Simulation summary

rhombohedral TlIrS2 in R-3m; GGA-PBEsol; formation energy -0.38 eV/atom
tetragonal CuRh3 in P4/mmm; PET-OMat-S (machine-learned potential); Hill-averaged shear modulus G_H 105.0 GPa; Young's modulus E in the Hill approximation 270.1 GPa; single-crystal elastic constant C11 367.5 GPa; single-crystal elastic constant C12 123.7 GPa; single-crystal elastic constant C13 164.6 GPa; single-crystal elastic constant C33 264.7 GPa
tetragonal Mg6GaAl in P4/mmm; GGA-PBEsol; incompressibility 45 GPa
CuAu-ordered GaAlAs2 in P-4m2, under an applied pressure of 1 GPa; PET-OMat-S (machine-learned potential); mean atomic volume 23.3 Å³/atom
tetragonal CsCo2P2 in I4/mmm; PBEsol+DMFT; long-time d-shell moment in the paramagnet (maximum over sites) 0.092 μ_B; largest instantaneous d-electron local moment 1.398 μ_B; quasiparticle mass renormalization 1.238
rhombohedral BaCaBiAsO6 in R3; r²SCAN; ρ 6.690 g/cm^3; nearest-neighbor distance averaged over all atoms 2.040 Å; a 5.869 Å; unit-cell edge length c 13.91 Å; average nearest-neighbor distance at the 6-coordinate As site 1.868 Å
TiWSSe3 in P3m1; rVV10; mean density of states in a window of roughly ±0.2 eV centred on E_F 0.392 states/eV per atom; Hill-averaged shear modulus G_H 24.40 GPa; Young's modulus E in the Hill approximation 62.48 GPa; single-crystal elastic constant C11 149.2 GPa; single-crystal elastic constant C12 44.07 GPa; single-crystal elastic constant C13 13.61 GPa
trigonal CaMg2P2 in P-3m1; MACE-MPA-0 (machine-learned potential); lowest Γ-point phonon frequency excluding acoustic modes (imaginary reported as negative) 151.7 cm-1
monoclinic Cs2SrPb2Se2S2 in C2/m; GGA-PBEsol; hole conductivity effective mass (directional harmonic mean) 1.138 m_e; Hill-averaged shear modulus G_H 9.76 GPa; Young's modulus E in the Hill approximation 25.04 GPa; Hill-averaged Poisson ratio 0.283; polycrystalline longitudinal sound velocity 2.434 km/s
orthorhombic SnSSe in I212121, cell parameters taken from GeSSe; GGA-PBEsol; computed minimum vertical band gap 1.117 eV
CaMg2Al2 in I4/mmm; TM; mean density of states in a window of roughly ±0.2 eV centred on E_F 0.450 states/eV per atom
Fe2GeS4 in I-42m; GGA-PBEsol; formation energy -0.34 eV/atom
CuAuSn in I4/mmm, +3% uniaxial strain along [110]; optB88-vdW; mean density of states in a window of roughly ±0.2 eV centred on E_F 0.329 states/eV per atom; total energy per atom referenced to zero strain 3.015 meV per atom; longitudinal stress in uniaxial tension (+) or compression (−) 1.490 GPa
10H-zinc sulphide, -0.8% (0001) biaxial strain; HSEsol; computed minimum vertical band gap 3.271 eV; vs measured: unstrained ZnS (sphalerite, F-43m): band gap = 3.54 eV (298 K)
Sc2TiGaC in P4/mmm; WC; computed E_g 0.00 eV
cubic MgPbF6 in Fm-3m; PET-MAD-S 1.6 (machine-learned potential); polycrystalline longitudinal sound velocity 5.390 km/s; transverse elastic wave velocity in the polycrystal 2.864 km/s; Debye temperature derived from elastic moduli 373.9 K